Simulation summary

sodium magnesium hydride (NaMgH3) in Pm-3m, cubic was studied in DFT-r2SCAN, where its relative mass loss Δm/m0 for the first H2 release step equals 4.01 %.